First-principles data

Compound & System & Functional & Remark & Result \\
\hline
aqueous-phase scission of the Si-N linkage of the cluster Si(OH)3-N(SiH3)2 (model for Si3N4) by AcOH & 3 additional explicit H₂O, etchant at 1 mol L⁻¹, associative reaction path & r²SCAN-D4/SMD//B3LYP-D4 & this method missed its lab check; ωB97M-V's Si-N barriers are far below those from measured etch rates & Δ‡G at 25 °C (greatest increase from the reactants or any preceding local minimum) 71.9 kJ/mol; log10 k (Eyring, per bond, k in s⁻¹, 25 °C, 1 M etchant) 0.2 \\
the aqueous cleavage of the Ta-O bond of TaO(OH)2-OTaO(OH)2 (a cluster model of Ta2O5) by H3PO4 & 2 further explicit waters, etchant at 1 mol/L, a path on which the metal first binds the new group & LC-ωPBE-D3(BJ)/SMD//B3LYP-D4 & this method missed its lab check; a lower path may exist; the metal has fewer neighbors than in many solids, so may react far more easily than its film; the metal may hold too few waters; ωB97M-V's barriers on metals are below measured ones; forms with a further bridge, which can be much lower, were left out & Δ‡G at 25 °C (greatest increase from the reactants or any preceding local minimum) 71.5 kJ/mol; log10 k (Eyring, per bond, k in s⁻¹, 25 °C, 1 M etchant) 0.3 \\
aqueous cleavage of the Ge-Si bond of GeH2-Si on an edge of a ten-atom cage cut from silicon and capped with H, as on a (100) face, with Si elsewhere (a cluster model of SiGe) by OH⁻ & reactants plus 3 explicit H2O, etchant conc. 1 M, direct non-adduct route & ωB97M-V/C-PCM//B3LYP-D4 & this method missed its lab check; ωB97M-V's barriers for Ge and SiGe are far above those from measured etch rates & Δ‡G at 25 °C (greatest increase from the reactants or any preceding local minimum) 111.0 kJ/mol; log10 k (Eyring, per bond, k in s⁻¹, 25 °C, 1 M etchant) -6.7 \\
H3PO4-promoted Si–O bond cleavage by water in the aluminum silicate cluster SiF3-OAl(OH)2(H2O) in aqueous solution & 3 additional explicit H₂O, etchant at 1 mol L⁻¹, associative reaction path & PBE0-D3(BJ)/SMD//B3LYP-D4 & this method missed its lab check; the metal has fewer neighbors than in many solids, so may react far more easily than its film; the metal may hold too few waters; forms with a further bridge, which can be much lower, were left out & Δ‡G at 25 °C (greatest increase from the reactants or any preceding local minimum) 57.8 kJ/mol; log10 k (Eyring, per bond, k in s⁻¹, 25 °C, 1 M etchant) 2.7 \\
the aqueous cleavage of the Si-O bond of Si(OSiH3)3-OH (a cluster model of SiO2) by F⁻ with NH4⁺ & 3 further explicit waters, etchant at 1 mol/L, its parts already together, associative path & LC-ωPBE-D3(BJ)/SMD//B3LYP-D4 & this method missed its lab check & Δ‡G at 25 °C (greatest increase from the reactants or any preceding local minimum) 68.4 kJ/mol; log10 of the Eyring rate constant per bond (s⁻¹) at 25 °C and 1 M preassociated etchant 0.8 \\
aqueous cleavage of the Si-O bond of SiF-O at a corner of the cage Si4O6, whose other corners bear H (a cluster model of SiO2) by water (helped by H3PO4) & 3 additional explicit H₂O, etchant at 1 mol L⁻¹, associative reaction path & r²SCAN-D4/SMD//B3LYP-D4 & this method missed its lab check & Δ‡G at 25 °C (greatest increase from the reactants or any preceding local minimum) 31.7 kJ/mol; log10 k (Eyring, per bond, k in s⁻¹, 25 °C, 1 M etchant) 7.2 \\
aqueous-phase silicon–nitrogen bond hydrolysis assisted by H3PO4 in silicon nitride modeled as the Si(NH2)F2-N(SiH3)2 cluster & 3 additional explicit H₂O, etchant at 1 mol L⁻¹, associative reaction path & ωB97M-V/C-PCM//B3LYP-D4 & this method missed its lab check; probably overstates the barrier, as another protonated group would leave first; another of the molecules may react from a side branch more easily; ωB97M-V's Si-N barriers are far below those from measured etch rates & Δ‡G at 25 °C (greatest increase from the reactants or any preceding local minimum) 54.7 kJ/mol; log10 k (Eyring, per bond, k in s⁻¹, 25 °C, 1 M etchant) 3.2 \\
wet-etch step in which HBr in water breaks the In-Sb bond of the InSb cluster model In(OH)2(H2O)-SbH2 & pathway with the new ligand coordinating to the metal first, 3 additional explicit waters, preformed etchant complex at 1 mol/L & PBE0-D3(BJ)/SMD//B3LYP-D4 & this method missed its lab check; the metal has fewer neighbors than in many solids, so may react far more easily than its film; the metal may hold too few waters; ωB97M-V's barriers on metals are below measured ones & Δ‡G at 25 °C (greatest increase from the reactants or any preceding local minimum) 128.4 kJ/mol; log10 of the Eyring rate constant per bond (s⁻¹) at 25 °C and 1 M preassociated etchant -9.7 \\
oxidation by H2O2 in water of the Ge–Si bond in SiGe under native oxide (modeled as a Ge(OSiH3)2(SiH3)-SiH3 cluster) & stepwise oxidation mechanism, 3 additional explicit waters, etchant concentration 1 mol/L & PBE0-D3(BJ)/SMD//B3LYP-D4 & this method missed its lab check; ωB97M-V's barriers for Ge and SiGe are far above those from measured etch rates & Δ‡G at 25 °C (greatest increase from the reactants or any preceding local minimum) 88.1 kJ/mol; log10 k (Eyring, per bond, k in s⁻¹, 25 °C, 1 M etchant) -2.6 \\
the aqueous oxidation of the Si-H bond of Si(SiH3)2F-H (a cluster model of silicon) by ClO⁻ & 3 further explicit waters, etchant at 1 mol/L, multistep oxidation & DLPNO-CCSD(T)/CBS//B3LYP-D4 plus ωB97M-V/SMD solvation & this method missed its lab check; only the oxidant's O transfer was searched, and its Cl transfer may be much faster & Δ‡G at 25 °C (greatest increase from the reactants or any preceding local minimum) 49.2 kJ/mol; log10 k (Eyring, per bond, k in s⁻¹, 25 °C, 1 M etchant) 4.2 \\
the aqueous cleavage of the Si-O bond of Si(CH2Cl)(CH3)2-OSiH3 (a cluster model of a silylated oxide or low-k film) by water (helped by H3PO4) & 3 further explicit waters, etchant at 1 mol/L, direct path with no adduct & r²SCAN-D4/SMD//B3LYP-D4 & this method missed its lab check & Δ‡G at 25 °C (greatest increase from the reactants or any preceding local minimum) 102.7 kJ/mol; log10 k (Eyring, per bond, k in s⁻¹, 25 °C, 1 M etchant) -5.2 \\
oxidation of the Ge–H bond in the SiGe cluster model Ge(SiH3)2(OH)–H by H2O2 in aqueous solution & 3 additional H2O treated explicitly, etchant at 1 mol dm⁻³, oxidation in one elementary step as an alternative to the lowest route found & ωB97M-V/C-PCM//B3LYP-D4 & this method missed its lab check; probably too high, as this functional overestimates saddles with a long O-O bond; ωB97M-V's barriers for Ge and SiGe are far above those from measured etch rates & Δ‡G at 25 °C (greatest increase from the reactants or any preceding local minimum) 155.7 kJ/mol \\
breaking of the Si-O bond in a cluster model of SiO2, Si(OSiH3)F2-OSiH3, on reaction with HF2⁻ in the aqueous phase & +1 explicit H2O, [etchant] = 1 M, associative route & r²SCAN-D4/SMD//B3LYP-D4 & this method missed its lab check; with so few waters the barrier may be far off & Δ‡G at 25 °C (greatest increase from the reactants or any preceding local minimum) 31.7 kJ/mol; log10 k (Eyring, per bond, k in s⁻¹, 25 °C, 1 M etchant) 7.2 \\
Si-C bond-breaking step in the wet etch of Si(OH)2F-CH3 (cluster model of an organosilicate low-k dielectric) by aqueous OH⁻ with N(CH3)4⁺ & associative route in 1 M pre-associated etchant with 3 extra explicit solvent waters & ωB97M-V/C-PCM//B3LYP-D4 & this method missed its lab check; B3LYP-D4 and ωB97M-V disagree, so the saddle may be misplaced & Δ‡G at 25 °C (greatest increase from the reactants or any preceding local minimum) 125.7 kJ/mol; log10 of the Eyring rate constant per bond (s⁻¹) at 25 °C and 1 M preassociated etchant -9.2 \\
the aqueous oxidation of the Si-Si bond of SiF3-SiF3 (a cluster model of silicon) by H2O2 & 3 further explicit waters, etchant at 1 mol/L, an alternative to the lowest path found, multistep oxidation & r²SCAN-D4/SMD//B3LYP-D4 & this method missed its lab check & Δ‡G at 25 °C (greatest increase from the reactants or any preceding local minimum) 7.4 kJ/mol \\
wet-etch step in which HF in water breaks the Ge-Si bond of the SiGe cluster model Ge(SiH3)(OH)2-SiH3 & 1 additional explicit water molecule(s), etchant 1 mol/L, direct mechanism without adduct & ωB97M-V/SMD//B3LYP-D4 & this method missed its lab check; ωB97M-V's barriers for Ge and SiGe are far above those from measured etch rates & Δ‡G at 25 °C (greatest increase from the reactants or any preceding local minimum) 192.2 kJ/mol; log10 k (Eyring, per bond, k in s⁻¹, 25 °C, 1 M etchant) -20.9; decimal logarithm of the second-order Eyring rate coefficient per bond in dm³ mol⁻¹ s⁻¹ at 25 °C and infinite dilution -20.9 \\